Simulation summary

DFT-PBE run on Ti2Mo3Co3 (space group Amm2, No. 38) finished: volumetric mass density = 8.344 g/cm^3, avg. NN distance r_NN = 2.539 Å, cell parameter a = 4.317 Å, lattice parameter b = 5.139 Å, c-axis lattice parameter = 10.05 Å, average distance from the Ti site to its 12 nearest neighbors = 2.729 Å
DFT-PBEsol run on CaFe2TiO6 (space group R3, No. 146) finished: volumetric mass density = 4.595 g/cm^3, avg. NN distance r_NN = 1.954 Å, cell parameter a = 5.177 Å, c-axis lattice parameter = 13.81 Å, average distance from the Ca site to its 9 nearest neighbors = 2.589 Å
DFT-r2SCAN run on LaPb2TaO6 (space group Fm-3m, No. 225) finished: volumetric mass density = 8.611 g/cm^3, avg. NN distance r_NN = 2.230 Å, cell parameter a = 8.619 Å, average distance from the La site to its 6 nearest neighbors = 2.329 Å
rev-vdW-DF2 run on Ge2InGaTe5 (space group R3m, No. 160) finished: volumetric mass density = 6.286 g/cm^3, avg. NN distance r_NN = 2.864 Å, cell parameter a = 4.161 Å, c-axis lattice parameter = 51.14 Å, average distance from the In site to its 6 nearest neighbors = 2.989 Å
rev-vdW-DF2 run on Cd2Si2As3Cl3 (space group Cm, No. 8) finished: volumetric mass density = 4.548 g/cm^3, avg. NN distance r_NN = 2.536 Å, cell parameter a = 18.87 Å, lattice parameter b = 3.645 Å, c-axis lattice parameter = 6.574 Å, cell angle beta (conventional cell) = 98.67 deg
DFT-r2SCAN run on LiBiMoO6 (space group Imma, No. 74) finished: volumetric mass density = 4.761 g/cm^3, avg. NN distance r_NN = 2.001 Å, cell parameter a = 7.356 Å, lattice parameter b = 7.385 Å, c-axis lattice parameter = 10.47 Å, average distance from the Mo site to its 6 nearest neighbors = 1.897 Å
DFT-PBEsol run on Mg2TiSiO6 (space group R3, No. 146) finished: volumetric mass density = 3.857 g/cm^3, avg. NN distance r_NN = 1.857 Å, cell parameter a = 4.922 Å, c-axis lattice parameter = 13.58 Å, average distance from the Si site to its 6 nearest neighbors = 1.811 Å
DFT-r2SCAN run on rocksalt palladium hydride, biaxially strained by -0.8% in the (001) plane finished: volumetric mass density = 10.33 g/cm^3, avg. NN distance r_NN = 2.037 Å, shortest center-to-vertex distance in the Pd coordination polyhedron = 2.037 Å, distance from palladium to the furthest atom in its first coordination sphere = 2.081 Å, (001) out-of-plane strain = 1.353 %
DFT-PBEsol run on Cd2SbCl (space group P3m1, No. 156) finished: volumetric mass density = 5.529 g/cm^3, avg. NN distance r_NN = 2.712 Å, cell parameter a = 4.354 Å, c-axis lattice parameter = 6.991 Å, mean distance between the Cd site and its first-shell neighbors = 2.882 Å
DFT-PBEsol run on Ag2Cu3Se4 (space group P-43m), +0.8% biaxial strain in the (001) plane finished: volumetric mass density = 6.318 g/cm^3, avg. NN distance r_NN = 2.486 Å, shortest center-to-vertex distance in the Se coordination polyhedron = 2.479 Å, distance from selenium to the furthest atom in its first coordination sphere = 2.498 Å, (001) out-of-plane strain = -1.244 %
DFT (LDA) run on sodium tantalum oxide (space group P4/mbm, No. 127), at 8 GPa finished: volumetric mass density = 7.619 g/cm^3, avg. NN distance r_NN = 2.033 Å, smallest separation between any tantalum atom and another atom = 1.946 Å [measured: NaTaO3 (perovskite type, Pnma) at ambient pressure: density = 7.119 g/cm³ (X-ray cell volume)]
DFT-PBE run on CdZnS2 (space group P-4m2, No. 115) finished: volumetric mass density = 4.370 g/cm^3, avg. NN distance r_NN = 2.422 Å, cell parameter a = 4.000 Å, c-axis lattice parameter = 5.747 Å, average distance from the S site to its 4 nearest neighbors = 2.465 Å